DFT results

compound & space group & theory & hole eff. mass (directional harmonic avg.) [m_0] \\
\hline
InGaAl2Se6 & Pm, monoclinic & GLLB-SC & 0.797 \\
tetragonal Na$_{3}$V$_{6}$N$_{11}$ & P4bm, tetragonal & LDA & 1.686 \\